DFT results

formula	symmetry	system	functional	calculated bandgap [eV]
PbSi3CGe3	Pmm2	-	revTPSS	0.00
Pb₂SnTiO₆	Pmm2, no. 25	-	HSEsol	3.01
K₄Sb₃Br₃	Cm, no. 8	-	revPBE+D3(BJ)	0.00
Fe₃Sn	P6₃/mmc, no. 194	NSP calculation	DFT (LDA)	0.00